Simulation summary

## Ag2SrBaS2Se in Cm
PBEsol results
volume: 26 Å³/atom

## Hg3Ga3Te2SeI3 in P31m
rVV10 results
volume: 33 Å³/atom

## SnZnNa2Cl6 in R3
r2SCAN+SOC results
volume: 25 Å³/atom

## GaInMo2O6 in Pm
PBEsol results
volume: 13 Å³/atom